Computed values

- tetragonal Cu2MgMnS4 (100) [I-42m], 8.0 Å slab: r²SCAN+rVV10 largest local magnetic moment (spin contribution) 4.155 μ_B